Simulation summary

* ordered Hg$_{0.4}$Zn$_{0.6}$Se$_{0.8}$Te$_{0.2}$ (010) surface [R3m, rhombohedral], 6.3-Å-thick slab: MACE-MPA-0+D3(BJ) (machine-learned potential) surface formation energy 0.39 J/m²
* In$_{4}$Ga$_{2}$AlAs$_{7}$ [Cm, monoclinic], neutral V$_{Ga}$ defect (site 1 of 2), vs. pure elements, 42 atoms/cell: r2SCAN+D3(BJ) (remark: doubtful: it includes the strain energy of another functional's geometry) formation enthalpy 3.56 eV
* ordered ZrTa$_{0.5}$Nb$_{1.5}$N$_{3}$ [Pm, monoclinic], P$_{N}$ defect (next to 3 Nb and 3 Zr), 1 of 12 replaced: HSE06 energy of substitution 3.40 eV
* ScHf$_{5}$N$_{5}$ [P$\bar{1}$, triclinic], neutral N$_{i}$ defect, 33-atom supercell: HSE06 D(E) averaged from about 0.4 eV below to about 0.4 eV above E$_{F}$ 0.232 states/eV per atom
* WReS3Se [Cm], sheet, 2 layers: r2SCAN+D3(BJ) D(E) averaged from about 0.2 eV below to about 0.2 eV above E$_{F}$ 0.465 states/eV per atom
* delafossite PdCoO$_{2}$, Hf$_{Co}$ defect, 1 of 7 replaced: r²SCAN D(E) averaged from about 0.4 eV below to about 0.4 eV above E$_{F}$ 0.317 states/eV per atom
* FeRhCoGa (110) surface [F$\bar{4}$3m, cubic], 4.1-Å-thick slab: HISS (remark: doubtful: the cells may be in different spin or electronic states, so their differences needn't come from the stated change) work function Φ 4.47 eV
* VZn$_{7}$ [Fm$\bar{3}$m, cubic], Ga$_{Zn}$ defect (next to 12 Zn), 1 of 28 replaced: LDA (remark: doubtful) total spin magnetic moment of the cell 0.000 μB